Computed values

isolated neutral Ba–Pb atom pair, lowest electronic state obtained, classical binary collision, repulsive part of the potential only, barium on lead at rest, incident energy in the lab frame by scalar-relativistic r²SCAN (remark: not checked against measurements) => nuclear stopping cross section at 166 eV 519 eV Å², nuclear stopping cross section at 499 eV 990 eV Å², nuclear stopping cross section at 1663 eV 1900 eV Å², nuclear stopping cross section at 4988 eV 3170 eV Å²
a-SiO2 with an OH site density of 4.1 sites/nm², full inhibitor layer of benzotriazole (bound by benzotriazole + OH* → C6H4N3* + H2O), supercell area 1.45 nm², surface density 2.1 molecules per nm² by ωB97M-V//r²SCAN+rVV10 (remark: r2SCAN+rVV10 missed its lab check on layers' densities and losses; one patch of a glass that a learned potential made; the full layer is unfavourable at 200 °C and 100 Pa; the slab has a lower form) => average reaction energy per molecule 0.28 eV, reaction energy of putting back the most weakly held molecule 0.35 eV
B_i at the (011) twin boundary in TiSi2 (C54), 0.88 solute atoms nm⁻², cell setting with a shortest and c longest by DFT (PBEsol) (remark: not checked against measurements) => E_seg at the most stable site vs. the same site type in bulk TiSi2 (negative if bound) -0.11 eV
isolated Mo adatom on Mo(110) with 0.25 ML of Sn substituted into the surface layer by r²SCAN+rVV10 (remark: not checked against measurements; the added element's arrangement is assumed) => Ea for hopping along the fast-diffusion direction 1.534 eV, activation energy for adatom exchange with a surface atom 2.107 eV
t-HfO2 (112) slab in vacuum (P42/nmc, 8 cation layers), Miller indices referred to a 3.6 × 3.6 × 5.2 Å cell, NH substituted for O, 3 per 36 Å² surface cell on each side by PBEsol on r²SCAN+rVV10 geometries (remark: not checked against measurements; sensitive to the arrangement of H) => abs(E_vac(top face) − E_vac(bottom face)) 0.00 eV
bare Ru(0001) slab, Cl atom (in Cl3Si; bonded to Si, and to Ru of the surface; one of 2 alike) of reacted SiCl4 (split into Cl3Si (on Ru) and Cl (on Ru)), 0.99 nm⁻² coverage by r²SCAN on r²SCAN+rVV10 geometries (remark: other products may be lower) => ground-state Bader charge of Cl -0.67 e, Bader charge on Cl in the core-hole state, including the charge of the hole -0.08 e, ΔN_Bader of the adsorbate (core-hole state minus ground state, overestimates charge transfer) 0.65, range of initial-state Cl 2p3/2 core-level shifts among like atoms (max − min) 0.05 eV
sinoite (disilicon dinitride oxide), antisite O on the N sublattice next to a N-site vacancy, charge -1, spin 1/2, about C1 symmetry, nucleus: N with 3 Si at 1.69 to 1.88 Å, 1.88 Å from the atom with the most spin by PBEsol on HSE06 geometries => ¹⁴N isotropic hyperfine coupling constant 60.8 MHz, b(¹⁴N) in A∥ = a + 2b 2.48 MHz, ¹⁴N quadrupole coupling constant e²qQ/h -1.96 MHz, net spin within the atom's Voronoi cell 0.073 electrons
GeSi3 (P-4m2), Na on Si's site, an ordered alloy, on the 2g site with 2 Si + 2 Ge neighbours at a mean 2.38 Å, in the growth that favours it most, with chemical potentials relative to the elements of -0.42 eV for Na and 0 eV for Si by r²SCAN with HSE06 band edges (remark: not converged with the cell's size; the defect may not keep this charge in a larger cell; an unsure finite-size correction; not checked against measurements) => E_f(q = -3, EF = E_VBM) 7.07 eV
free-standing rock-salt (Fm-3m) MgO(100) slab with 8 cation layers, (2×2) cell, 4 HF(ads)/35 Å² on each side by r²SCAN+rVV10 (remark: not checked against measurements; it may have no barrier to the lower form; sensitive to the arrangement of H; only metastable) => average bond distance in metal layer 7 counting from the face with the higher vacuum energy 2.088 Å, average bond distance in metal layer 8 counting from the face with the higher vacuum energy 2.040 Å
bare Cu(111), reaction SiMe3(NEt2) → SiMe3* + NEt2* (SiMe3(NEt2) = (diethylamino)trimethylsilane), 0.88 nm² cell by r²SCAN+rVV10 (remark: not checked against measurements) => ΔE, separated reactants → adsorbed products, annealed surface -0.63 eV
single Al adatom on the adsorbate-free W-terminated WC(0001) face, adsorbed without reacting with the surface by DFT (PBEsol) (remark: the same calculation in r2SCAN+rVV10 missed its lab check) => atomic binding energy to the surface, referenced to the atom in vacuum (positive if bound) 3.44 eV
polar Pca2₁ HfO2 containing Co on 6.25% of cation sites together with compensating O-site vacancies on 3.12% of O sites, no applied stress, Hf30Co2O62 quasirandom supercell (one configuration), homogeneous reversal via polar-spacer layer interchange by DFT (r2SCAN) (remark: the same calculation in r2SCAN+rVV10 missed its lab check; real films switch at far lower fields) => homogeneous-switching coercive field from the path's steepest slope, forward 13.6 MV/cm, Ec,int from the path's maximum slope, backward direction 9.2 MV/cm
the aqueous equilibrium [ZrF2(H2O)6]²⁺ + F⁻ ⇌ [ZrF3(H2O)5]⁺ + H2O by r²SCAN-D4/SMD//B3LYP-D4 with 12 explicit outer waters (remark: the same calculation in ωB97M-V/SMD missed its lab check; the method's mean absolute error on like measurements is 1.9 log units) => log10 of the stability constant at 25 °C 2.4
a-TiO2 with an OH site density of 4.1 sites/nm², reaction O-H* + MoCl5 → O-MoCl4* + HCl at a full inhibitor layer of aniline (bound by aniline + OH* → C6H6N* + H2O; 2.7 per nm²), less one molecule per cell,, cell footprint 1.46 nm² by optB88-vdW//r²SCAN+rVV10 (remark: not checked against measurements; from a constrained structure, not a true saddle; its electronic state is in doubt; one patch of a glass that a learned potential made; the products lie above the transition state) => ETS relative to the separated reactants -1.12 eV, shift of the transition-state energy by the inhibitor, inhibited less uninhibited surface, each at its best site -0.22 eV
β-Si3N4(0001) with 6.0 NH2 and 6.0 NH per nm², band of the N-H stretch of hydrogen-bonded NH2 bonded to two Si (the higher in wavenumber of 2 such; one mode per cell) at the reacting site after the step N-H* + MoF6 → N-MoF5* + HF, 1.5 nm² cell by r²SCAN+rVV10 (remark: such values missed their lab check in r2SCAN+rVV10; the product may have lower forms; rough for a hydrogen-bonded group) => Morse-corrected vibrational frequency 2771 cm^-1
gas-phase dissociative ionization e⁻ + HfF4(OMe2) → HfF4 + Me2O⁺ + 2 e⁻ by r²SCAN-D4//ωB97X-D3(BJ) (remark: not checked against measurements) => 0 K thermochemical limit for the reaction 10.35 eV
non-crystalline In–Ga–Zn oxide with [In]:[Ga]:[Zn] = 3:1:1, O atom (bonded to 1 In, 1 Ga and 1 Zn; 2.98 Å from the defect) at an O vacancy (charge 0; the missing O was bonded to 2 In and 1 Zn; nearest metals In at 2.0 Å, Zn at 2.1 Å, In at 2.6 Å, In at 2.7 Å and Ga at 3.4 Å) by DFT (r2SCAN) (remark: such values missed their lab check; a learned potential made the glass; it may ionize in a larger cell) => ¹⁷O quadrupolar coupling constant C_Q -2.87 MHz, EFG asymmetry parameter η 0.81
Si-H bond cleavage in SiH(GeH3)2-H (SiGe cluster model) by aqueous OH⁻, 3 additional explicit H₂O, etchant at 1 mol L⁻¹, associative reaction path by LC-ωPBE-D3(BJ)/SMD//B3LYP-D4 (remark: this method missed its lab check) => ΔGRC relative to isolated reactants (T = 25 °C) 32.2 kJ mol⁻¹, Gibbs free energy change at 25 °C from the separated reactants to transition state 1 (Si-O bond-forming step) 60.6 kJ mol⁻¹, Gibbs free energy at 25 °C of adduct intermediate Int1 referenced to the infinitely separated reactants 39.4 kJ mol⁻¹, G(TS2) − G(separated reactants) for the Si–H bond-breaking step at 25 °C 78.9 kJ mol⁻¹, Gibbs free energy of the second intermediate (bond cleaved, new group on the central atom) relative to the separated reactants at 25 °C 66.8 kJ mol⁻¹, relative free energy of the product complex (PC) at 25 °C, with the sum of the isolated reactants set to zero -52.2 kJ mol⁻¹
the gas-phase dissociative ionization e⁻ + GaCl(NH3) → Ga(NH3)⁺ + Cl + 2 e⁻ by ωB97M-V//ωB97X-D3(BJ) (remark: not checked against measurements) => 0 K thermochemical limit for the reaction 9.74 eV
cation-anion co-doped ZrO2 (Nb on 3.12% of metal sites, N on 1.56% of anion sites) in the antipolar orthorhombic Pbca phase, fully relaxed, single Zr31NbO63N SQS by DFT (PBEsol) (remark: not checked against measurements) => ΔE relative to the polar Pca2_1 phase -7.6 meV per formula unit
NiSi2 (nickel disilicide), densely packed, square-faceted A step on the (111) facet, C1 (fluorite) structure, non-reconstructed stepped (223) surface, whole Si-Ni-Si sandwich outermost, one-layer steps between 15.4 Å terraces, energetically second most favourable edge in PBEsol halfway between the chemical potential limits, edge coordination down to 5 at Si, surplus of 1 Si per step period over crystal and terraces by r²SCAN+rVV10 on rescaled PBEsol geometries (remark: this method missed its lab check) => E_step per period (μ halfway between the pure-element limits) 1077 meV, ledge energy per unit length at the centre of the chemical potential window set by the pure elements 283.4 meV/Å, nickel-rich step-edge formation energy per repeat (μ_Ni at its pure-element value) 1349 meV, silicon-rich step-edge formation energy per repeat (μ_Si at its pure-element value) 806 meV
hydroxyl-covered monoclinic ZrO2(-111) with a bridging OH density of 4.5 × 10¹⁴ cm⁻², surface Zr atom (bonded to 6 O, and to O of the adsorbate; 1.8 Å below the adsorbate-free surface's top heavy atom; one of 2 alike) beside reacted HCOOH (split into CHO2 (on Zr) and H (on O)), 0.75 nm⁻² coverage by PBEsol ΔSCF on r²SCAN+rVV10 geometries (remark: its lab check passed, but had no case like this; its calibration, in a metal, may not carry over; other products may be lower; less sure for a transition metal in a compound) => zirconium 3d5/2 ionisation energy referred to the adsorbate-free surface's vacuum level after calibration against a single measured line 185.91 eV
alpha-molybdenum digermanide, r2SCAN-optimized geometry with lattice parameters b < a < c by r²SCAN with spin–orbit coupling + Boltzmann transport with a constant mean free path (remark: the same calculation in r2SCAN missed its lab check; a component's sign depends on the scattering that is assumed) => low-field Hall coefficient R0 for H ∥ a at T = 295 K 42.7 ×10⁻¹⁰ m³/C, ordinary low-field Hall coefficient RH for B ∥ b at 295 K (negative for electrons) -50.2 ×10⁻¹⁰ m³/C, ordinary Hall coefficient R0 in the low-field limit (T = 295 K, H ∥ c, negative for electrons) -10.9 ×10⁻¹⁰ m³/C, orientation-averaged normal Hall coefficient at 295 K (low field, negative for n-type conduction) -6.14 ×10⁻¹⁰ m³/C
the gas-phase oxidative addition CuCl + SiH2Cl2 → CuH(SiHCl2)Cl by transition-state theory with Eckart tunneling on ωB97M-V//ωB97X-D3(BJ) (remark: this method missed its lab check on rates; part of the path wasn't followed, so the barrier may be higher; needs a change of spin, so may be far slower; may be far slower at low pressure; a path in another spin may be far faster) => base-10 logarithm of the bimolecular rate constant in cm³ molecule⁻¹ s⁻¹ for the triplet path at 100 °C in the high-pressure limit -50.9, base-10 logarithm of the bimolecular rate constant in cm³ molecule⁻¹ s⁻¹ for the triplet path at 200 °C in the high-pressure limit -43.0, base-10 logarithm of the bimolecular rate constant in cm³ molecule⁻¹ s⁻¹ for the triplet path at 300 °C in the high-pressure limit -37.8, base-10 logarithm of the bimolecular rate constant in cm³ molecule⁻¹ s⁻¹ for the triplet path at 400 °C in the high-pressure limit -34.1
La2Si2O7 glass, reaction La-O + H2O → La-OH + H-O of one molecule with one La-O bond, mean value for 3 representative bonds by r²SCAN on r²SCAN+rVV10 geometries (remark: the same calculation in r2SCAN+rVV10 missed its lab check on reaction energies; a learned potential made the glass; the search is unsure in glasses with a metal; many such bonds gave no path; at some sites the attacked bond doesn't fully break) => reaction energy relative to the gas-phase molecule and the pristine glass (negative = exothermic) 0.06 eV
4H-silicon carbide, P incorporated on the Si sublattice, minimum-energy configuration at every charge state by DD-r²SCAN (remark: not checked against measurements) => minimum eigenvalue of the elastic dipole tensor P(q = +1), electron chemical potential at the VBM (positive for a defect that expands the host) -6.7 eV, middle eigenvalue of the elastic dipole tensor, charge state +1, EF at the valence band maximum (positive for lattice expansion) -2.4 eV, largest eigenvalue of the defect force-dipole tensor at charge +1, with the Fermi level at the valence band edge (positive when the defect expands the lattice) -2.4 eV
breaking of the germanium–germanium bond in GeH(GeH3)(SiH3)-GeH3 (a molecular model of SiGe) by the OH⁻ ion in water, 3 extra explicit H2O, [etchant] = 1 M, direct route, no adduct by ωB97M-V/C-PCM//B3LYP-D4 (remark: this method missed its lab check; ωB97M-V's barriers for Ge and SiGe are far above those from measured etch rates) => Gibbs free energy barrier at 25 °C (largest rise from the reactants or any preceding minimum) 107.1 kJ mol⁻¹, lg(k/s⁻¹) per bond from Eyring theory at 25 °C and c(etchant) = 1 mol/L -6.0
an isolated pair of neutral Cl and Tl atoms, lowest electronic state found, relative to the separate atoms by scalar-relativistic MP2 (remark: not checked against measurements; lacks spin-orbit coupling, which matters here) => pair interaction energy at an interatomic distance of 1.6 Å 10.18 eV, pair interaction energy at an interatomic distance of 1.8 Å 1.621 eV, pair interaction energy at an interatomic distance of 2 Å -2.285 eV, pair interaction energy at an interatomic distance of 2.2 Å -3.926 eV
nitrogen substituting for oxygen in amorphous indium gallium zinc oxide (In:Ga:Zn = 2:2:1), charge -1, as a nitride ion, with N bonded to Ga at 1.88 Å, Ga at 1.95 Å, Ga at 1.96 Å, In at 2.21 Å by DFT (r2SCAN) (remark: a learned potential made the glass) => highest defect-mode frequency in the harmonic, fixed-host approximation 769 cm^-1, Bader partial charge on that nitrogen -1.64 e
an adlayer of SiCl on Ni-terminated δ-Ni2Si(100) (axes b < a < c), 1.05 nm² cell by optB88-vdW//rev-vdW-DF2 (remark: not checked against measurements) => Ē_f per adsorbate (θ = 1.0 nm⁻², zero of energy: SiH4(g), HCl(g), H2(g)) -1.66 eV, Ē_f per adsorbate (θ = 5.7 nm⁻², zero of energy: SiH4(g), HCl(g), H2(g)) -1.82 eV, Ē_f per adsorbate (θ = 7.6 nm⁻², zero of energy: SiH4(g), HCl(g), H2(g)) -1.86 eV, Ē_f per adsorbate (θ = 8.6 nm⁻², zero of energy: SiH4(g), HCl(g), H2(g)) -1.69 eV, Ē_f per adsorbate (θ = 9.6 nm⁻², zero of energy: SiH4(g), HCl(g), H2(g)) -1.55 eV, Ē_f per adsorbate (θ = 10.5 nm⁻², zero of energy: SiH4(g), HCl(g), H2(g)) -1.39 eV
the reaction Pt(CH3C(O)CHC(CH2)O)(acac)* → Pt(acac)* + CH3C(O)CHC(CH2)O* on Si-terminated PtSi(011) (axes b < a < c), acac: acetylacetonate by rev-vdW-DF2 (remark: the barrier may be far too high, as the path may not begin at the reactant's lowest pose) => stretched Pt-O bond length in the TS geometry (bond breaking) 2.48 Å, absolute value of the transition-state imaginary frequency, frozen slab 93 cm^-1, net Bader charge of the adsorbate at the transition state -2.60 e, ZPE difference between transition state and initial state -0.03 eV
Mo2N (dimolybdenum nitride) (I41/amd, #141), Ni dissolved, Δμi ≤ 0 and vacancy E_f ≥ 0 as the only bounds on the rich limits, no limits from other compounds by DFT (r2SCAN) (remark: not checked against measurements; the host's order may not be its lowest; the perfect host can distort, which makes this less sure; a lower, rearranged form of the interstitial may be missing; this route is in doubt) => activation energy for interstitial diffusion at equilibrium under Mo-rich conditions, referenced to the most stable site 4.37 eV, activation energy for interstitial diffusion at equilibrium under N-rich conditions, referenced to the most stable site 4.39 eV